LDA gives Hf3Co3Ni3In2Ga (Imm2) a DOS near E_F (about ±0.4 eV) of 0.842 states/eV per atom and a largest atomic spin magnetic moment of 0.000 μ_B. r2SCAN gives Mo3Ni (Pm-3n) a DOS near E_F (about ±0.4 eV) of 1.055 states/eV per atom, a polycrystalline shear modulus in the Voigt-Reuss-Hill approximation of 114.1 GPa, an E_Hill of 299.4 GPa, a second-order elastic constant C11 of 501.1 GPa, a second-order elastic constant C12 of 146.5 GPa and a second-order elastic constant C44 of 84.35 GPa. PBEsol+SOC predicts that Be3Mn3Se4Te2 (P3m1) (remark: not the ground state) has a DOS near E_F (about ±0.4 eV) of 0.446 states/eV per atom, a largest atomic spin magnetic moment of 4.243 μ_B and a maximum absolute local orbital moment of 0.058 μ_B. r2SCAN predicts that C2H3HgClN (P21/m) has a DOS near E_F (about ±0.4 eV) of 0.095 states/eV per atom. PBEsol gives Nb2Ni4Al3Ge3 (I4/mmm) a DOS near E_F (about ±0.4 eV) of 0.373 states/eV per atom. PBEsol predicts that Ta3N2S (P63/mmc) has a DOS near E_F (about ±0.4 eV) of 0.512 states/eV per atom. HSEsol predicts that Ta5Ag (P2/m) has a DOS near E_F (about ±0.4 eV) of 0.782 states/eV per atom. r2SCAN predicts that In3Al4P4Sb3 (R3m) has a DOS near E_F (about ±0.4 eV) of 0.086 states/eV per atom. r2SCAN gives Hf2ZrTi3N6 (C2/m) (+1.6% uniaxial strain along [100]) a DOS near E_F (about ±0.4 eV) of 0.389 states/eV per atom, a strain energy E_s of 3.259 meV/atom and a uniaxial stress (+ tensile, − compressive) of 6.145 GPa. SCAN+rVV10 gives Cu2VTe4 (P-42m) a DOS near E_F (about ±0.4 eV) of 0.632 states/eV per atom. OFR2 gives PtInSn (F-43m) (remark: doubtful) a DOS near E_F (about ±0.4 eV) of 0.349 states/eV per atom. PBEsol predicts that Ta3TiSi8 (C222) has a DOS near E_F (about ±0.4 eV) of 0.314 states/eV per atom, a highest zone-center phonon frequency of the computed cell of 423.6 cm⁻¹ and a mixing energy relative to TiSi2 and TaSi2 in the Fddd structure of -10.39 meV/atom. r2SCAN+D3(BJ) predicts that Nb8TeS3 (I4mm) has a DOS near E_F (about ±0.4 eV) of 0.580 states/eV per atom, a highest zone-center phonon frequency of the computed cell of 329.4 cm⁻¹ and a mixing energy relative to Nb2Te and Nb2S in the P4/nmm structure of 10.31 meV/atom. r2SCAN predicts that BaCuSn3 (I4mm) (remark: doubtful) has a DOS near E_F (about ±0.4 eV) of 0.229 states/eV per atom. PBEsol gives Ba2MgCdPt4In2 (C222) a DOS near E_F (about ±0.4 eV) of 0.476 states/eV per atom, a polycrystalline shear modulus in the Voigt-Reuss-Hill approximation of 22.38 GPa, an E_Hill of 61.55 GPa, a highest zone-center phonon frequency of the computed cell of 250.7 cm⁻¹, a mixing energy relative to BaMgPt2In and BaCdPt2In in the I-4m2 structure of -1.839 meV/atom and a ν_VRH of 0.375. r2SCAN predicts that HfZrCr3Mo (R3m) has a DOS near E_F (about ±0.4 eV) of 0.686 states/eV per atom, a highest zone-center phonon frequency of the computed cell of 342.5 cm⁻¹ and a mixing energy relative to HfZrCr4 and HfZrMo4 in the F-43m structure of 17.51 meV/atom.